SiO₂(0001) (α-quartz, 9.7 geminal silanols/nm²), surface O atom (bonded to 2 Si; 1.5 Å below the surface's top heavy atom; one of 7 alike) | PBEsol ΔSCF on r2SCAN+rVV10 geometries (remark: its lab check passed, but had no case like this) | binding energy E_b of the oxygen 1s level with respect to the vacuum level on a scale anchored to one measured peak 538.15 eV | O 1s BE shift from the substrate signal 0.17 eV
OH-terminated amorphous Al₂O₃ (7.2 OH nm⁻²), surface O atom (bonded to 3 Al; accepting an H bond from O; 2.9 Å below the adsorbate-free surface's top heavy atom) beside reacted SiHCl3 (split into Cl2H2OSi (with OH from the slab, with no bond to the surface) and Cl (on Al)), at a coverage of 0.90/nm² | r2SCAN ΔSCF on r2SCAN+rVV10 geometries (remark: its lab check passed, but had no case like this; one small patch, and a learned potential made the glass; the surface is metastable, as it has a lower form; other products may be lower) | oxygen 1s ionisation energy referred to the adsorbate-free surface's vacuum level after calibration against a single measured line 535.77 eV | O 1s BE shift from the substrate signal -0.26 eV | initial-state O 1s chemical shift referenced to the substrate signal -0.32 eV | final-state contribution to the O 1s core-level shift relative to the substrate peak 0.06 eV